{"formula": "Si(100)-(2×1):H,NH2 with one of each on every dimer and all NH2 along the same edge of the row", "case": "N atom (bonded to 2 C and Zr; accepting an H bond from N; one of 4 alike) of intact adsorbed Zr(NMe2)4, adsorption density 0.85 nm⁻²", "xc": "HSE06 ΔSCF on r²SCAN+rVV10 geometries", "remark": "its lab check passed, but had no case like this", "core-level N 1s binding energy (from the vacuum level of the adsorbate-free surface, calibrated to one measured line) [eV]": 401.59}
{"formula": "pristine anatase TiO2(101)", "case": "N atom (bonded to H, N and C; donating an H bond to O) of intact adsorbed benzotriazole, adsorption density 0.86 nm⁻²", "xc": "r²SCAN ΔSCF on r²SCAN+rVV10 geometries", "remark": "its lab check passed, but had no case like this", "core-level N 1s binding energy (from the vacuum level of the adsorbate-free surface, calibrated to one measured line) [eV]": 406.25}
{"formula": "bare β-Si3N4(0001)", "case": "N atom (bonded to 2 C and Ta) of intact adsorbed Ta(NtBu)(NEt2)3, coverage 0.67 per nm²", "xc": "r²SCAN ΔSCF on r²SCAN+rVV10 geometries", "remark": "its lab check passed, but had no case like this; the surface is metastable, as it has a lower form", "core-level N 1s binding energy (from the vacuum level of the adsorbate-free surface, calibrated to one measured line) [eV]": 404.18, "core-level N 1s binding-energy shift (relative to the substrate's own line) [eV]": 1.54, "initial-state part of the N 1s shift (relative to the substrate's own line) [eV]": 1.65, "final-state (screening) part of the N 1s shift (relative to the substrate's own line) [eV]": -0.11}
{"formula": "hydroxylated monoclinic HfO2(-111), with 2.3 terminal OH, 2.3 bridging OH and 2.3 H2O per nm²", "case": "N atom (bonded to 2 C and Hf, and to Hf of the surface) of intact adsorbed Hf(NMe2)4, coverage 0.76 per nm²", "xc": "PBEsol ΔSCF on r²SCAN+rVV10 geometries", "remark": "its lab check passed, but had no case like this; at best metastable, as a reacted form is lower; a bond of the surface opens", "core-level N 1s binding energy (from the vacuum level of the adsorbate-free surface, calibrated to one measured line) [eV]": 403.07}
{"formula": "clean AlN(10-10) surface", "case": "surface N atom (bonded to 3 Al, and to Cl of the adsorbate; level with the adsorbate-free surface's top heavy atom) beside reacted Cl2 (split into Cl (on Al) and Cl (on N)), adsorption density 1.08 nm⁻²", "xc": "HSE06 ΔSCF on r²SCAN+rVV10 geometries", "remark": "its lab check passed, but had no case like this; other products may be lower; less sure, as electrons probably drifted into a level that the hole pulls down", "core-level N 1s binding energy (from the vacuum level of the adsorbate-free surface, calibrated to one measured line) [eV]": 403.56, "core-level N 1s binding-energy shift (relative to the substrate's own line) [eV]": 2.44}
{"formula": "bare Ge(100), with buckled dimers (p(2×2))", "case": "N atom (in C2H6N; bonded to 2 C, and to Ge of the surface) of the adsorbed product of the step Hf(NMe2)3* → Hf(NMe2)2* + NMe2* (earlier: Hf(NMe2)4 dissociates at its bond to NMe2), coverage 0.78 per nm²", "xc": "PBEsol ΔSCF on r²SCAN+rVV10 geometries", "remark": "its lab check passed, but had no case like this; the product may have lower forms", "core-level N 1s binding energy (from the vacuum level of the adsorbate-free surface, calibrated to one measured line) [eV]": 402.83}
{"formula": "dried amorphous SiO2, with strained, exposed Si and 1.4 free OH per nm²", "case": "N atom (bonded to 2 C and Zr, and to Si of the surface; one of 2 alike) of intact adsorbed ZrCp(NMe2)3, coverage 0.69 per nm²", "xc": "PBEsol ΔSCF on r²SCAN+rVV10 geometries", "remark": "its lab check passed, but had no case like this; one small patch, and a learned potential made the glass; the surface is metastable, as it has a lower form; partly dissociated, with a bond stretched by over 18%; at best metastable, as a reacted form is lower", "core-level N 1s binding energy (from the vacuum level of the adsorbate-free surface, calibrated to one measured line) [eV]": 405.15}
{"formula": "orthorhombic Hf0.5Zr0.5O2 between TiN(111) electrodes with 5.6 more O per nm²", "case": "added N atom (bonded to 2 Hf at 2.01 to 2.08 Å and 2 Zr at 2.07 to 2.40 Å; 4.0 Å into the orthorhombic Hf0.5Zr0.5O2 from the electrode's outer plane that the polarization points towards) at N on O's site (4.0 Å into the orthorhombic Hf0.5Zr0.5O2 from the electrode's outer plane that the polarization points towards) in a stack", "xc": "PBEsol ΔSCF on r²SCAN geometries", "remark": "atoms' shifts narrowly missed their lab check; one small model of the interface; the oxide has a head-to-head domain wall", "core-level N 1s binding energy (from the Fermi level, calibrated to one measured line) [eV]": 396.89, "core-level N 1s binding-energy shift (relative to the mean line inside the electrode without the defect) [eV]": -0.35, "initial-state part of the N 1s shift (relative to the mean line inside the electrode without the defect) [eV]": -0.91, "final-state (screening) part of the N 1s shift (relative to the mean line inside the electrode without the defect) [eV]": 0.56}
{"formula": "NiSi(010) (clean surface, Pnma indexing, b = shortest axis)", "case": "N atom (bonded to 2 C and Zr, and to Si of the surface; one of 2 alike) of intact adsorbed Zr(NMe2)4, adsorption density 0.44 nm⁻²", "xc": "r²SCAN ΔSCF on r²SCAN+rVV10 geometries", "remark": "its lab check passed, but had no case like this; the thin slab distorts; the surface is metastable, as it has a lower form; partly dissociated, with a bond stretched by over 18%", "core-level N 1s binding energy (from the Fermi level, calibrated to one measured line) [eV]": 399.02}
{"formula": "α-Al2O3 with a hydroxylated (0001) facet carrying terminal OH at 5.1 nm⁻² and bridged OH at 5.1 nm⁻²", "case": "N atom (in C6H8N, which has no bond to the surface; bonded to 3 H and C; donating 3 H bonds to O) of reacted aniline (turned into C6H8N (with H from the slab, with no bond to the surface)), adsorption density 0.73 nm⁻²", "xc": "r²SCAN ΔSCF on r²SCAN+rVV10 geometries", "remark": "other products may be lower", "core-level N 1s binding energy (from the vacuum level of the adsorbate-free surface, calibrated to one measured line) [eV]": 406.85}
{"formula": "bare TiN(100)", "case": "surface N atom (bonded to 5 Ti, and to Ti of the adsorbate; level with the adsorbate-free surface's top heavy atom) beside the adsorbed product of the step TiCl3* → TiCl2* + Cl* (earlier: TiCl4 dissociates at its bond to Cl), coverage 0.86 per nm²", "xc": "r²SCAN ΔSCF on r²SCAN+rVV10 geometries", "remark": "its lab check passed, but had no case like this; the product may have lower forms", "core-level N 1s binding energy (from the Fermi level, calibrated to one measured line) [eV]": 397.39, "core-level N 1s binding-energy shift (relative to the substrate's own line) [eV]": 0.17, "initial-state part of the N 1s shift (relative to the substrate's own line) [eV]": 0.06, "final-state (screening) part of the N 1s shift (relative to the substrate's own line) [eV]": 0.11}